Simulation summary

crystal	space group	case	theory	calculated bandgap energy [eV]
Pb2CrWO6	Fm-3m	-1.6% uniaxial strain along [110]	HSE06	0.00
CaPdGa2Ge	I4mm	-	optB88-vdW	0.00